DFT results

- amorphous Si3N4 with 4.3 NH2 and 4.3 NH per nm², reaction N-H* + Ru(EtCp)2 → N-Ru(EtCp)* + EtCpH (Ru(EtCp)2 = bis(ethylcyclopentadienyl)ruthenium) at a full inhibitor layer of dichlorodimethylsilane (bound by SiMe2Cl2 + H* → SiC2H6Cl* + HCl; 2.6 per nm²), 1.16 nm² cell: ωB97M-V//r²SCAN+rVV10 (remark: not checked against measurements; its edge-sharing tetrahedra may be unusually reactive; one patch of a glass that a learned potential made; the slab has a lower form) reaction energy with the products still adsorbed, referenced to the separated reactants 3.15 eV
- gaseous BOCl2, name: dichlorooxoboron: CCSD(T)//ωB97X-D3(BJ) (remark: not checked against measurements; not a one-electron transition, so may not be a spectrum's first strong band) VIE 12.33 eV
- ZnO (P63mc) at a doping level of 2.6×10²¹ cm⁻³ (6.25% substitution of Zn by Sb), periodic array of neutral dopants, at the undoped r2SCAN lattice, site symmetry 1, no spin-orbit coupling: LAK on r²SCAN geometries (remark: not checked against measurements; another form is close in energy, and other methods may prefer it; the mass is rough, as the band is strongly mixed) folding-corrected band slope dE/dk at the Fermi surface relative to the undoped band's 0.78
- monoclinic HfO2 (space group P21/c), Sn on Hf's site next to interstitial N, charge +3: r²SCAN QTAIM charge of a single O atom 3.3 Å away from the defect centre -1.33 e, QTAIM charge of a single Hf atom 3.3 Å away from the defect centre 2.67 e, QTAIM charge of a single O atom 3.4 Å away from the defect centre -1.32 e, QTAIM charge of a single Hf atom 3.5 Å away from the defect centre 2.67 e, average Bader charge of 2 Hf atoms 3.6 Å from the defect center 2.65 e, QTAIM charge of a single O atom 3.7 Å away from the defect centre -1.28 e